First-principles data

formula	space group	system	functional	migration barrier for interstitial Ni along the easiest path [eV]
ZrTi2C2	R-3m	ion: Ni, by: interstitial, directions: 1	r²SCAN (on a learned potential's structures, which DFT didn't relax again where its forces were small, with any size correction from that potential's own relaxations)	1.84